First-principles data

[MACE-MPA-0 (machine-learned potential)] WCo4NiSi9 (R3m): formation energy = -0.38 eV/atom